DFT results

| compound | symmetry | system | functional | remark | result |
|---|---|---|---|---|---|
| Cd₂CsNa₂O₄Rb | C2 | -1.2% (001) biaxial strain | SCAN | - | calculated Eg 1.76 eV |
| As₂B₃GaN₂ | Pmm2 | - | RPA@r2SCAN | - | E_f 0.31 eV/atom |
| Na₄O₅Te | I4 | +1% (110) biaxial strain | HLE16 | - | calculated Eg 2.49 eV |
| C₈H₆I₄ | P-1 | at p = 3 GPa | PET-OMAD-S+D3(BJ) (machine-learned potential) | without LO-TO splitting | ω_max(Γ) 3066 cm-1 |
| Ag₂Al₆Cu | Immm | - | HSE06 | - | density of states N(E) averaged over approximately EF ± 0.2 eV 0.255 states/eV per atom |
| As₂W | Cmc2₁ | -1.5% [001] uniaxial strain | HSE06 | - | calculated Eg 0.00 eV |
| BaFeO₅Sr₂ | Immm | magnetic ordering: ferromagnetic | PBEsol | doubtful: the k-mesh, or the interpolation on it, may be too coarse | net spin moment 0.31 μB per atom |
| Hf₃Se₃Te₅Zr | P3m1 | - | N12-SX | - | calculated Eg 0.00 eV |